First-principles data

crystal & system & functional & remark & result \\
\hline
amorphous Ga-Zn-O with Ga:Zn = 2:1 & Zn atom (bonded to 4 O at 1.93 to 2.03 Å), no defects, quench #4 & r2SCAN with semicore states & such values missed their lab check; a learned potential made the glass & C_Q(⁶⁷Zn) -15.8 MHz \\
Cl-exchanged β-Si$_{3}$N$_{4}$(10$\bar{1}$0) (initially 4.5 NH$_{2}$ and 4.5 NH per nm², 0.8 NH$_{2}$ per nm² replaced by Cl) & reaction NH2(surface) + HCl(g) → Cl(surface) + NH3(g), surface unit cell of 1.32 nm² & rev-vdW-DF2//r2SCAN+rVV10 & not checked against measurements & average ΔE of reaction over the coverage range from zero to the present coverage -0.34 eV \\
elementary step SiH$_{3}$CH$_{3}$* → SiH$_{2}$CH$_{3}$* + H* on Mo$_{3}$Si(110) (Si termination) with CH$_{3}$ pre-adsorbed at 7.4 per nm² & 1.35 nm² surface supercell & RPBE//rev-vdW-DF2 & the layer has a lower arrangement that the search missed; the layer rearranges into a higher form than its reference, and a lower one may exist & E$_{TS}$(covered) − E$_{TS}$(clean), both relative to the gas phase 1.75 eV \\
α-In$_{2}$Se$_{3}$-type monolayer of GaInSe$_{3}$ (Se-Ga-Se-In-Se from the bottom) & coherent reversal at constant lattice from tetrahedral-bottom, octahedral-top, s = all-atom path length, polar form with tetrahedral site at bottom & r2SCAN+rVV10 & not checked against measurements & energy relative to the start at s = 0.33 Å 10.4 meV per 5-atom cell; energy relative to the start at s = 0.67 Å 37.3 meV per 5-atom cell; energy relative to the start at s = 1 Å 76.3 meV per 5-atom cell; energy relative to the start at s = 1.34 Å 124.6 meV per 5-atom cell; energy relative to the start at s = 1.68 Å 183.3 meV per 5-atom cell; energy relative to the start at s = 1.97 Å 237.2 meV per 5-atom cell \\
one N atom on a free-standing graphene sheet with a 21.8° pentagon–heptagon tilt boundary & - & RPBE-D3(0) on r2SCAN+rVV10 geometries & barely checked against measurements & BE at the most stable site (vs. gas-phase atom, positive if bound) 2.50 eV; adsorption energy referenced to ½ N$_{2}$, at the deepest site 2.53 eV; energy relative to an adatom on the pristine sheet, at its deepest site -1.85 eV \\
F-43m phase of BP with C-for-B substitution at 6.25% of the B positions (doping level 2.7×10²¹ cm⁻³) & neutral dopants arranged periodically, fixed undoped r2SCAN cell, without spin-orbit interaction & HSE06 on r2SCAN geometries & not checked against measurements & n/N$_{D}$ 1; calculated intrinsic band gap of the host material 1.964 eV \\
near-interface N_O plus F in an a-HfO$_{2}$/a-In$_{2}$O$_{3}$ stack & within non-crystalline In$_{2}$O$_{3}$, 5.5 Å from interface no. 1 & r2SCAN & one site in one model; includes a wider rearrangement of the stack; a lower state of another sort isn't counted; an unsure charge correction; its depth differs with its charge; not checked against measurements & binding energy of F relative to a free F atom (positive if bound), charge state +5 before and after binding 2.53 eV; binding energy E$_{b}$ referenced to an isolated F atom, positive for a bound state, for the Fermi level at the conduction band minimum of amorphous In$_{2}$O$_{3}$ 3.60 eV \\
antiferrodistortive SrTiO$_{3}$ & substitutional Ru impurity at the Ti site (Ru$_{Ti}$), spin magnetic moments of 3 and 2 μB in charge states +1 and 0, respectively & HSE06 & the carrier changes its orbital on the way; depends on the cell's size; may include a distortion of the host itself; from an extrapolated curve; such barriers missed their lab check, and real ones can be far lower & classical e⁻ capture barrier (CCD curve crossing, q$_{initial}$ = +1) 0.09 eV \\